Computed values

r2SCAN with half a core hole predicts that an O atom (neighbours Ga at 1.83 Å (which has 4 O), Ga at 1.85 Å (4 O), Zn at 2.05 Å (4 O)) in Ga-Zn-O in the amorphous phase (Ga:Zn at. ratio 1:1) (defect-free, quenched sample 3, 1 eV broadening, energy scale calibrated to ZnO's measured peak) (remark: not checked against measurements; a learned potential made the glass) has a σ_peak (O K-edge absorption, 1st of 2 peaks) of 1.10 Mb and an O K-edge XAS intensity at the top of peak 2 of 2 (as a cross section) of 1.23 Mb.
r2SCAN ΔSCF on r2SCAN+rVV10 geometries gives a surface Co atom (bonded to 9 Co, and to Cl of the adsorbate; 0.1 Å above the adsorbate-free surface's top heavy atom; one of 10 alike) beside reacted GeCl4 (split into Ge (on Co) and 4 × Cl (on Co)) on bare (0001)-oriented cobalt surface (coverage 1.19 per nm²) (remark: its lab check passed, but had no case like this; its calibration, in a metal, may not carry over; other products may be lower; about the mean of a spin-split line) a Co 2p3/2 binding energy (referenced to the Fermi level, calibrated to one measured line) of 778.29 eV.
rev-vdW-DF2 predicts that the reaction SiHCl3* → SiCl3* + H* on Co/Si-terminated CoSi(100) precovered with 8.5 Cl per nm² (1.17 nm² cell) (remark: the layer rearranges into a higher form than its reference, and a lower one may exist) has a r(Si···H) of the scissile bond in the transition structure of 2.46 Å, a transition-state imaginary-mode wavenumber with immobile slab atoms, sign dropped of 415 cm⁻¹, a Bader charge on the adsorbate in the transition state (net) of -0.26 e and a ZPE(TS) − ZPE(reactant state) of -0.10 eV.
optB88-vdW//rev-vdW-DF2 predicts that the surface step CH₃CHCH₂N(CH₃)CH₃* → CH₃CHCH₂* + N(CH₃)₂* on aluminum/copper-terminated θ-CuAl₂(101) (remark: the same calculation in rev-vdW-DF2 missed its lab check) has an activation barrier relative to the adsorbed reactant of 1.10 eV.
r2SCAN ΔSCF on r2SCAN+rVV10 geometries gives a C atom (in C2H6In; bonded to 3 H and In; one of 2 alike) of the adsorbed product of the step InMe3 → InMe2* + Me* on bare, unpassivated (110) InAs (coverage 0.64 per nm²) (remark: not checked against measurements; the product may have lower forms) a C 1s binding energy shift with respect to C bound to 3 H and one In in gaseous trimethylindium of -0.83 eV, an initial-state C 1s chemical shift relative to C bonded to 3 H and In in gaseous trimethylindium (InMe3) of 1.04 eV and a core-hole screening contribution to the carbon 1s shift relative to C bonded to 3 H and In in gaseous InMe3 of -1.87 eV.
r2SCAN on HSE06 geometries gives In on Hf's site next to interstitial Li in monoclinic HfO2 [P21/c] (charge +1, spin 1/2, about C1 symmetry, nucleus: O with 2 Hf at 2.07 to 2.11 Å, 1 In at 2.28 Å and 1 O at 2.33 Å, 2.33 Å from the atom with the most spin) a ¹⁷O quadrupole coupling constant of -7.57 MHz and a Voronoi atomic spin population ρ of 0.398 electrons.
HSE06 predicts that Be on Ga's site next to Sn on Ga's site in beta-Ga2O3 [C2/m] (in its lowest form at each charge) (remark: the supercell may bias an open shell's anisotropy; not checked against measurements) has a lowest eigenvalue of the elastic dipole tensor in charge state +1, with the Fermi level at the VBM (positive for lattice expansion) of -2.0 eV, an intermediate principal double-force moment of the defect (elastic dipole, positive = expansive), charge +1, Fermi level at the top of the valence band of -1.2 eV and a highest elastic dipole principal value for the defect with charge +1, Fermi level at the top of the valence band (expansion positive) of 2.8 eV.
B2GP-PLYP-D3(BJ)//ωB97X-D3(BJ) gives the gas-phase dissociative electron attachment e⁻ + BH(iPr)2 → B(iPr)2 + H⁻ (remark: not checked against measurements) a thermodynamic threshold energy at 0 K of 3.84 eV.
r2SCAN+rVV10 gives the etch step (*NH)SiF(CH3)2 + HF(g) + H2O(g) → *NH2 + H2O(g) + SiF2(CH3)2(g) (HF breaking the last Si-N back bond, with H2O as the proton's relay) on α-cristobalite SiO2(101) with 4.9 single silanols per nm² (1.63 nm² cell) a final-state length of the newly formed N–H bond of 1.01 Å.
r2SCAN+rVV10 predicts that the band of the Ge-H stretch of GeH bonded to three Si (one mode per cell) on Si₀.₅Ge₀.₅(100) in which the dimer Si carries OH and the dimer Ge carries H, alternating sides along the row (1.2 nm² cell) (remark: not checked against measurements; one random arrangement of the alloy) has an IR band intensity per simulation cell (electric field along the surface normal) of 17 km/mol.
r2SCAN (VASP) predicts that O on Sb's site at the antiphase boundary on (110) in GaSb [F-43m] (charge +1) (remark: not checked against measurements; the charge may not stay on the guest; may be too low, as whole planes slid) has a segregation energy at the site closest to the fault plane (negative = bound) of 0.060 eV and an E_seg at the most stable site near the fault, negative for binding of -0.065 eV.
r2SCAN with semicore states gives an O atom (bonded to 2 In, 1 Ga and 1 Zn at 1.86 to 2.53 Å) in In-Ga-Zn oxide (amorphous, 3:1:1 metal atomic ratio) (defect-free, quenched sample 7) (remark: such values missed their lab check; a learned potential made the glass) a C_Q (e²qQ/h) of ¹⁷O of 2.23 MHz.